DFT-r2SCAN gives tetragonal Sc$_2$AsPO$_8$ (space group I$\bar{4}$m2) (-0.75% biaxial strain in the (001) plane) a strain perpendicular to the (001) plane of 0.468 %.
Tersoff (force field) predicts that trigonal SiGe (space group P$\bar{3}$m1) has a lowest q = 0 optical phonon frequency ν$_{opt}$ (minus sign if imaginary) of 142.7 cm^-1.
vdW-DF predicts that cubic CaF$_2$ (space group Fm$\bar{3}$m) has a calculated bandgap energy of 7.19 eV. As measured, it has a band gap of 12.1 eV (bulk).
WC gives orthorhombic TaBiSr$_2$O$_6$ (space group Amm2) (-2% biaxial strain in the (010) plane) an elastic strain energy of 3.723 meV per atom and a mean in-plane stress σ$_∥$ (positive = tensile) of -1.775 GPa.
optB88-vdW predicts that rhombohedral GeSb$_2$S$_4$ (space group R3m) has a formation enthalpy of -0.42 eV/atom.
vdW-DF predicts that an atomically thin sheet of MgCdCl₄ has a calculated bandgap energy of 4.19 eV.
DFT-PBE predicts that rhombohedral Nb$_2$Li$_{16}$N$_8$O (space group R$\bar{3}$) has a cell volume per atom of 9.7 Å^3/atom.
DFT-PBE predicts that orthorhombic HgCdSSe (space group Pmm2) (+3.6% biaxial strain in the (001) plane) has a cell volume per atom of 28.9 Å^3/atom.
vdW-DF-cx gives tetragonal LaGe$_2$ (space group I4/mmm) an electronic density of states near the Fermi level (within about 0.2 eV) of 0.507 states/eV per atom and an avg. Fermi velocity v$_F$ of 6.253 10⁵ m/s.
rigid-ion Morse (force field) gives rhombohedral Ni$_3$MgO$_4$ (space group R$\bar{3}$m) (-2.4% biaxial strain in the (11-20) plane) an elastic strain energy of 13.12 meV per atom and a mean in-plane stress σ$_∥$ (positive = tensile) of -9.765 GPa.
DFT-PBEsol gives CaRu2P2 (space group I4/mmm) a cell volume per atom of 15.7 Å^3/atom.
PET-MAD-S 1.6+D3(BJ) (machine-learned potential) gives ZrSn3S4Se4 (space group P3m1) a formation enthalpy of -0.79 eV/atom.
DFT-PBE predicts that tetragonal Al$_2$LuLaO$_6$ (space group I$\bar{4}$2m) (+3.6% uniaxial strain along [001]) has a calculated direct gap E$_g$,dir of 3.578 eV.
HSEsol gives BaCaRu₂O₆ (space group Imm2, #44) (in the unit cell of BaSrRu₂O₆) a largest atomic spin magnetic moment of 1.150 Bohr magnetons.
DFT-r2SCAN predicts that BiFeS3 (space group R3m) has a calculated bandgap energy of 0.00 eV.
DFT-PBE gives Sc2InGaO6 (space group R3) (+1% biaxial strain in the (0001) plane) a cell volume per atom of 11.9 Å^3/atom.
MACE-MPA-0 (machine-learned potential) gives Fe2GaO4 (space group Imma) (+0.5% biaxial strain in the (100) plane) an elastic strain energy of 0.391 meV per atom and a mean in-plane stress σ$_∥$ (positive = tensile) of 1.119 GPa.
PET-OMat-S (machine-learned potential) gives orthorhombic AlIn$_2$N$_2$Sb (space group Imm2) a formation enthalpy of -0.02 eV/atom.
DFT-HSE06 predicts that monoclinic MnPS$_3$ (space group C2/m) has a net magnetic moment μ of 0.00 μB/atom.
revPBE gives monoclinic ZnCd$_3$SSe$_3$ (space group Pm) (+1.6% biaxial strain in the (001) plane) a calculated bandgap energy of 0.64 eV.
DFT-r2SCAN predicts that a sheet of SnZnO2 (remark: doubtful) has an EA of 4.97 eV.
DFT-r2SCAN gives orthorhombic Pd$_2$PbO$_3$ (space group Cmmm) (at 12 GPa) a calculated bandgap energy of 0.00 eV.
DFT-PBE gives monoclinic Ni$_3$PtGe$_2$Si$_2$ (space group Pm) (remark: doubtful: it includes the strain energy of another functional's geometry) a formation enthalpy of -0.43 eV/atom.
DFT-HSE06 gives tetragonal RuZr$_2$Sr$_3$O$_9$ (space group P4/mmm) a net magnetic moment μ of 0.14 μB/atom.
DFT-PBE gives orthorhombic GaIn$_3$P$_4$ (space group Pmmm) (at 3 GPa) (remark: doubtful) an electronic density of states near the Fermi level (within about 0.2 eV) of 0.369 states/eV per atom.
PET-OMAD-S (machine-learned potential) gives In2Ga2P3Sb (space group Amm2) (remark: without LO-TO splitting) a top zone-centre optical mode of 323 cm^-1.
DFT-HSE06 gives a sheet of HfSnS4 an EA of 5.97 eV.
r2SCAN+D3(BJ) gives trigonal Sn$_2$W$_2$S$_5$Te$_3$ (space group P3m1) a lattice constant a of 3.372 Å, a lattice constant c of 27.73 Å, a density of 6.982 g/cc, an average distance from each atom to its closest neighbor of 2.689 Å, a minimum first-shell coordination distance d$_{min}$ of Te of 2.712 Å and a largest Te–ligand distance in the first coordination shell of 3.841 Å.
RPBE gives Co3NiC2 (space group Pm) (-1.2% biaxial strain in the (001) plane) an electronic density of states near the Fermi level (within about 0.2 eV) of 0.692 states/eV per atom, an elastic strain energy of 2.647 meV per atom and a mean in-plane stress σ$_∥$ (positive = tensile) of -3.688 GPa.
GW (G₀W₀@PBE) gives cubic RePb$_2$LiO$_6$ (space group Fm$\bar{3}$m) a calculated direct gap E$_g$,dir of 2.214 eV.
DFT-r2SCAN gives a sheet of Sb2SeTe2 a calculated direct gap E$_g$,dir of 1.046 eV.
GFN1-xTB (tight binding) predicts that corundum-type Ti2O3 (space group R-3c) (-0.5% uniaxial strain along [11-20]) has an electronic density of states near the Fermi level (within about 0.2 eV) of 1.795 states/eV per atom, an elastic strain energy of 0.102 meV per atom and a uniaxial stress σ (positive in tension) of -0.810 GPa.